Calculated properties

SbVC2, sheet, +1.2% biaxial strain in its plane / HSE06 / calculated min. direct gap 1.818 eV
AgLaNb<sub>2</sub>O<sub>7</sub> (I-4m2), at 7.5 GPa / PBE / calculated min. direct gap 0.390 eV
germanium monoxide (P4/nmm), at 1 GPa / GW (G0W0@PBE) / calculated min. direct gap 2.480 eV
Cs<sub>2</sub>Zn<sub>3</sub>N<sub>2</sub>Se (P6/mmm) / PBE+D3(BJ) / calculated min. direct gap 0.312 eV